SevenNet-0 (machine-learned potential) predicts that orthorhombic RuCrAs2 [Pmc21] has a frequency of the lowest Γ-point optical mode (negative values denote imaginary frequencies) of 77.25 1/cm. MACE-MPA-0 (machine-learned potential) gives Ca3SnSe4 [P4/mmm] an E_form of -1.63 eV/atom. r2SCAN predicts that cubic Fe7Ge [Fm-3m] (cell parameters taken from Ni7Ge) has a mean nearest-neighbour (NN) spacing of 2.482 Å and a ⟨d⟩ from the Fe site to its 12 NNs of 2.482 Å. TPSS predicts that cubic NaBaPbNbO6 [F-43m] (remark: doubtful) has a mh* (harmonic average over directions) of 1.516 m_e. HISS predicts that tetragonal UMn2Ge2 [I4/mmm] (under biaxial strain of +3.6% in the (001) plane, other dimensions fixed) (remark: doubtful) has a total energy per atom referenced to zero strain of 25.75 meV per atom and a mean in-plane stress σ∥ (positive = tensile) of 5.396 GPa. rigid-ion Morse (force field) gives trigonal BaAl2Sn2O8 [P-3] a bulk modulus K of 63 GPa. r2SCAN gives tetragonal CdPd5AlGa [I4mm] an E_form of -0.63 eV/atom. r2SCAN gives tetragonal HfZrPt2AlBi [I-4] (under uniaxial strain of +2% in the [001] direction, other dimensions fixed) a mh* (harmonic average over directions) of 0.516 m_e, a total energy per atom referenced to zero strain of 5.340 meV per atom and a uniaxial stress (+ tensile, − compressive) of 3.956 GPa.